Computed values

| crystal | symmetry | method | remark | result |
|---|---|---|---|---|
| CsMoO3(IO3) | Pna21 | r2SCAN shifted to the HSE06 gap | - | onset of direct absorption at 1 per μm 3.92 eV; computed onset above band gap 0.13 eV; onset of direct absorption at 10 per μm 4.42 eV; direct absorption at 589 nm 0.00 per μm; efficiency of an ideal solar cell 0.5 μm thick by direct absorption 0.1 % |
| Rb4LiCe3Se8 | R-3m | r2SCAN+rVV10 | - | magnetisation 0.023 T; spin polarisation at Fermi level 100 % |
| CaCo2Ga2 | #139 | DFT-r2SCAN | - | volume 17 Å³ per atom |
| Ni5Pd4 | #139 | DFT-r2SCAN | - | permittivity at 633 nm (ε1) -17; permittivity at 633 nm (ε2) 19 |
| Al2GaV5 | #139 | DFT-r2SCAN | - | electrons per atom (filled shells, V 3d) 4.0; band centre from the Fermi level (filled shells, V 3d) -1.60 eV; electrons per atom (filled shells, Ga 4s) 1.2; band centre from the Fermi level (filled shells, Ga 4s) -7.31 eV; electrons per atom (filled shells, Ga 4p) 2.7; band centre from the Fermi level (filled shells, Ga 4p) -2.98 eV |
| C7H7Cl2CuNO | #2 | r2SCAN+rVV10 | - | electron mass (at 4° from [111]) 12 m_e |
| Au4Sc3Zn2 | #12 | DFT-r2SCAN | - | states at Fermi level with spin-orbit coupling 0.54 per eV per atom |
| Cu2ScZr | #63 | DFT-r2SCAN | - | states at the Fermi level 0.61 per eV per atom |
| Fe3Ni2 | R-3m | DFT-r2SCAN | - | colour CIELAB (L*) 81; colour CIELAB (a*) 2; colour CIELAB (b*) 2; colour CIELAB (C*) 3 |
| Al2NiZr6 | #189 | DFT-r2SCAN | - | elastic constant (C11) 192 GPa; elastic constant (C12) 77.3 GPa; elastic constant (C13) 66.2 GPa; elastic constant (C33) 181 GPa; elastic constant (C44) 52.3 GPa |
| Au2CaY2 | #127 | DFT-r2SCAN | metallic, and in good metals electrons carry most of the heat | bulk over shear modulus 6.27; longitudinal sound speed 3.25 km/s; transverse sound speed 1.18 km/s; mean sound speed 1.34 km/s; Debye temperature 135 K; minimum lattice thermal conductivity 0.36 W/(m K) |
| Ga2Rh3Sc | #65 | DFT-r2SCAN | metallic, and in good metals electrons carry most of the heat | bulk over shear modulus 2.53; longitudinal sound speed 5.50 km/s; transverse sound speed 2.80 km/s; mean sound speed 3.14 km/s; Debye temperature 384 K; minimum lattice thermal conductivity 1.0 W/(m K) |